Calculated properties

Compound  Space group  System  Method  Result
GaAl4N5  Immm  +1.5% uniaxial strain along [010]  PET-OMat-S (machine-learned potential)  strain-induced change in total energy 1.717 meV/atom; applied uniaxial stress (σ > 0 for tension) 4.039 GPa
Na3AuO  Pm-3m  +1% biaxial strain in the (001) plane  PBEsol  strain-induced change in total energy 0.852 meV/atom; average in-plane normal stress (+ tensile, − compressive) 0.737 GPa
chalcostibite CuSbS₂  -  -0.8% biaxial strain in the (001) plane  r2SCAN  strain-induced change in total energy 0.901 meV/atom; average in-plane normal stress (+ tensile, − compressive) -0.869 GPa
AgGaSe₂  P4̄m2  +1.6% uniaxial strain along [110]  LAK  strain-induced change in total energy 0.422 meV/atom; applied uniaxial stress (σ > 0 for tension) 0.327 GPa